Calculated properties

| compound | space group | case | theory | remark | result |
|---|---|---|---|---|---|
| InGaZnO4 | P2/m | F substitutional on O neighboring interstitial F, Ga and Zn ordered in rows, charge 0, on the O site with 2 Ga at 1.89 to 1.90 Å and 2 Zn at 1.99 to 2.34 Å, atom: Ga with 4 O at 1.89 to 2.11 Å and 2 F at 1.90 to 1.98 Å, 1.9 Å from the defect | PBEsol ΔSCF on r²SCAN geometries | such values missed their lab check, which had only other elements | Ga 2p core-level shift (CLS) referenced to the ideal bulk crystal -0.03 eV |
| amorphous 1:3:6 indium-gallium-zinc oxide | - | metal with a share of the trapped electrons at interstitial H (charge -1; with two electrons trapped on metals) | r²SCAN ΔSCF | not checked against measurements; a learned potential made the glass; without the cell's charged background, about 0.2 eV higher per unit of positive charge; some sites include a lasting rearrangement of the glass; most sites are probably less stable than at charge +1 | average Ga 2p binding energy shift for 5 sites occupied by Ga, with respect to the Ga average in the defect-free film -0.38 eV; minimum Ga 2p core-level shift (CLS) across 5 Ga sites, referenced to the mean Ga binding energy in the defect-free film -0.48 eV; XPS binding-energy shift of Ga 2p from the gallium average in the defect-free film (highest value among 5 sites where the probed atom is Ga) -0.31 eV |
| a-InGaO (In:Ga = 1:1) | - | Ga atom (neighbours O at 1.89, 1.90, 1.92 and 2.05 Å; H at 1.71 Å; nearest metal Ga at 3.09 Å; 1.71 Å from the defect) at interstitial H (charge -1; as H on metal; nearest metals Ga at 1.7 Å, In at 2.0 Å, Ga at 3.3 Å, In at 3.3 Å and In at 3.4 Å) | r²SCAN ΔSCF | not checked against measurements; a learned potential made the glass; usually not the lowest form at this charge; without the cell's charged background, about 0.2 eV higher per unit of positive charge | Ga 2p BE shift vs. mean Ga BE of the defect-free film -0.08 eV |
| monoclinic Ga2O3 | - | F substitutional on O neighboring a S substitutional on O, charge +1, on the O site with 3 Ga at 1.84 to 1.94 Å, atom: Ga with 3 O at 1.81 to 1.83 Å and 1 F at 1.95 Å, 1.9 Å from the defect | HSE06 ΔSCF on r²SCAN geometries | such values missed their lab check, which had only other elements | gallium 2p core-electron binding energy minus its value at the same site in the defect-free lattice 0.97 eV; Ga 2p core-level binding energy shift relative to the average over Ga sites in the perfect crystal 1.01 eV |
| wurtzite GaN | P63mc | F substitutional on N neighboring interstitial F, charge +1, atom: Ga with 3 N at 1.90 to 1.91 Å and 1 F at 1.93 Å, 1.9 Å from the defect | r²SCAN ΔSCF | such values missed their lab check, which had only other elements | Ga 2p core-level shift (CLS) referenced to the ideal bulk crystal 1.01 eV; Ga 2p initial-state CLS vs. defect-free bulk 0.90 eV; final-state term of the Ga 2p CLS (referenced to the defect-free bulk) 0.11 eV |
| zinc-blende GaP | F-43m | P on Ga's site, charge 0, atom: Ga with 4 P at 2.32 to 2.38 Å, 3.8 Å from the defect | PBEsol ΔSCF on r²SCAN geometries | such values missed their lab check, which had only other elements | Ga 2p core-level shift (CLS) referenced to the ideal bulk crystal -0.26 eV |
| zinc-blende GaAs | F-43m | N on As's site next to a vacancy of Ga, charge -3, atom: Ga with 1 N at 1.92 Å and 3 As at 2.51 to 2.53 Å, 1.9 Å from the defect | PBEsol ΔSCF on r²SCAN geometries | such values missed their lab check, which had only other elements; one k-point can split like atoms by about 0.3 eV | Ga 2p core-level shift (CLS) referenced to the ideal bulk crystal -0.64 eV |
| amorphous 1:4:1 indium-gallium-zinc oxide | - | nearest metal to an H on metal at an O vacancy holding one H (charge +1) | r²SCAN ΔSCF | not checked against measurements; a learned potential made the glass; without the cell's charged background, about 0.2 eV higher per unit of positive charge | average Ga 2p binding energy shift for 5 sites occupied by Ga, with respect to the Ga average in the defect-free film 0.07 eV; minimum Ga 2p core-level shift (CLS) across 5 Ga sites, referenced to the mean Ga binding energy in the defect-free film -0.32 eV; XPS binding-energy shift of Ga 2p from the gallium average in the defect-free film (highest value among 5 sites where the probed atom is Ga) 0.66 eV |
| a-InGaO (In:Ga = 3:1) | - | Ga atom (neighbours O at 1.81, 1.84 and 1.85 Å; H at 1.58 Å; nearest metal In at 3.01 Å; 1.58 Å from the defect) at an O vacancy holding two H (charge +2; as one H on metal and a hydroxyl; the missing O was bonded to 1 In and 2 Ga; nearest metals Ga at 1.7 Å, Ga at 2.2 Å, In at 2.4 Å, In at 3.2 Å and Ga at 3.4 Å) | LAK ΔSCF on r²SCAN geometries | not checked against measurements; a learned potential made the glass; includes a lasting rearrangement of the glass; without the cell's charged background, about 0.2 eV higher per unit of positive charge | Ga 2p BE shift vs. mean Ga BE of the defect-free film 0.22 eV |
| amorphous 3:1:2 indium-gallium-zinc oxide | - | Ga atom (neighbours O at 1.83, 1.86, 1.90 and 1.91 Å; nearest metal In at 3.23 Å), sample 5, generated by quenching, no defect introduced | LAK ΔSCF on r²SCAN geometries | not checked against measurements; a learned potential made the glass | Ga 2p BE shift vs. mean Ga BE of the defect-free film -0.06 eV |
| amorphous 2:3:1 indium-gallium-zinc oxide | - | Ga atom (with a share of the trapped electrons; neighbours O at 1.94, 2.01 and 2.05 Å; nearest metal In at 2.68 Å; 1.8 Å from the defect) at an O vacancy holding one H (charge -1; as H on metal; the missing O was bonded to 1 In and 2 Ga; nearest metals Ga at 1.8 Å, Ga at 1.8 Å, In at 2.1 Å, Ga at 3.6 Å and Ga at 3.6 Å) | r²SCAN ΔSCF | not checked against measurements; a learned potential made the glass; it may ionize in a larger cell; metals trap two of the electrons, and in HSE06 such forms are almost never as stable as charge +1; without the cell's charged background, about 0.2 eV higher per unit of positive charge | Ga 2p BE shift vs. mean Ga BE of the defect-free film -0.49 eV |
| a-InGaO (In:Ga = 1:5) | - | Ga atom (neighbours O at 1.84, 1.86, 1.86 and 1.89 Å; nearest metal Ga at 3.00 Å), sample 2, generated by quenching, no defect introduced | LAK ΔSCF on r²SCAN geometries | not checked against measurements; a learned potential made the glass | Ga 2p BE shift vs. mean Ga BE of the defect-free film 0.11 eV |